First-principles data

Q: What does HSE06 on r2SCAN geometries give for an O atom (bonded to 3 Ga; 3.07 Å from the defect) at an O vacancy (charge +2; the missing O was bonded to 2 Ga and 1 Zn; nearest metals Zn at 2.2 Å, Ga at 2.7 Å, Ga at 3.3 Å, Ga at 3.5 Å and Zn at 3.5 Å) in amorphous gallium zinc oxide with an atomic Ga:Zn ratio of 2:1 (remark: such values missed their lab check; a learned potential made the glass)?
A: The quadrupole coupling C_Q of ¹⁷O is 5.16 MHz.

Q: What does HSE06 on r2SCAN geometries give for an O atom (bonded to 3 Ga at 1.87 to 1.88 Å) in am-Ga2O3 (defect-free, quenched sample 8) (remark: such values missed their lab check; a learned potential made the glass)?
A: The quadrupole coupling C_Q of ¹⁷O is 5.54 MHz.

Task: estimate the DFT-r2SCAN result for an O atom (bonded to 3 Ga; 3.56 Å from the defect) at interstitial H (charge -1; as H on metal; nearest metals Ga at 1.7 Å, Ga at 1.9 Å, Ga at 2.7 Å, Ga at 3.3 Å and Ga at 3.4 Å) in amorphous gallium zinc oxide with an atomic Ga:Zn ratio of 5:1 (remark: such values missed their lab check; a learned potential made the glass; usually not the lowest form at this charge).
Answer: quadrupole coupling C_Q of ¹⁷O 5.75 MHz and field-gradient asymmetry η 0.28

Task: estimate the DFT-r2SCAN result for an O atom (bonded to 3 In and 1 Zn at 2.13 to 2.17 Å) in amorphous In-Ga-Zn-O (In:Ga:Zn = 3:2:1) (defect-free, quenched sample 3) (remark: such values missed their lab check; a learned potential made the glass).
Answer: quadrupole coupling C_Q of ¹⁷O -2.42 MHz and field-gradient asymmetry η 0.60

Task: estimate the DFT-r2SCAN result for an O atom (bonded to 3 Ga; 3.90 Å from the defect) at interstitial H (charge -1; as a hydroxyl; nearest metals Zn at 2.4 Å, Ga at 2.4 Å, Zn at 2.4 Å, Zn at 2.6 Å and Ga at 3.2 Å) in amorphous gallium zinc oxide with an atomic Ga:Zn ratio of 1:1 (remark: such values missed their lab check; a learned potential made the glass; metals trap two of the electrons; includes a lasting rearrangement of the glass).
Answer: quadrupole coupling C_Q of ¹⁷O 5.25 MHz and field-gradient asymmetry η 0.25

Task: estimate the DFT-r2SCAN result for an O atom (bonded to 3 Ga; 3.51 Å from the defect) at an O vacancy (charge +2; the missing O was bonded to 2 Ga and 1 Zn; nearest metals Ga at 1.8 Å, Zn at 1.9 Å, Ga at 2.7 Å, Ga at 2.7 Å and Ga at 3.4 Å) in amorphous In-Ga-Zn-O (In:Ga:Zn = 2:1:1) (remark: such values missed their lab check; a learned potential made the glass).
Answer: quadrupole coupling C_Q of ¹⁷O 5.51 MHz and field-gradient asymmetry η 0.52

Task: estimate the HSE06 on r2SCAN geometries result for an O atom (bonded to 1 In and 2 Ga; 3.82 Å from the defect) at interstitial H (charge +1; as a hydroxyl; nearest metals Ga at 2.5 Å, Ga at 2.6 Å, Ga at 2.8 Å, Ga at 2.9 Å and In at 3.1 Å) in amorphous indium gallium oxide with an atomic In:Ga ratio of 1:2 (remark: such values missed their lab check; a learned potential made the glass; includes a lasting rearrangement of the glass).
Answer: quadrupole coupling C_Q of ¹⁷O 6.16 MHz

Task: estimate the HSE06 on r2SCAN geometries result for an O atom (bonded to 2 In and 1 Ga; 2.84 Å from the defect) at an O vacancy holding one H (charge -1; as H on metal; the missing O was bonded to 4 In; nearest metals In at 2.0 Å, In at 2.1 Å, In at 2.3 Å, In at 2.4 Å and In at 3.8 Å) in amorphous indium gallium oxide with an atomic In:Ga ratio of 1:1 (remark: such values missed their lab check; a learned potential made the glass; it may ionize in a larger cell; metals trap two of the electrons, and in HSE06 such forms are almost never as stable as charge +1).
Answer: quadrupole coupling C_Q of ¹⁷O 5.25 MHz